Computed values

Calculations on AgIn2BiS2 in I-4m2 with PBEsol yield a volume of 28.1 Å³/atom.
Calculations on WCo2 in Fd-3m (with the lattice vectors of TaCo2) with HSE06 yield a magnetic moment of 1.49 μB/atom.
Calculations on TiNbRh4Al2 in Pmm2 with GAM yield a volume of 14.9 Å³/atom.
With HSE06, we obtain for HgSb2F8 in C2/m a calculated band gap of 4.06 eV.
With HSE06, we obtain for SrHfV2O8 in C2/m (+0.75% [001] uniaxial strain) a calculated smallest direct gap of 4.716 eV.
Calculations on ScAt3 in Cmcm with r2SCAN+D3(BJ) (remark: without LO-TO splitting) yield a highest zone-center phonon of 223 cm-1.
With DD-RSH-CAM, we obtain for GdAgO2 in R-3m a largest spin moment on one atom of 6.985 μB.
With LDA, we obtain for MoCuAl2 in P4/mmm a transverse speed of sound in a polycrystal of 3.559 km/s and an elastic Debye temperature of 496.5 K.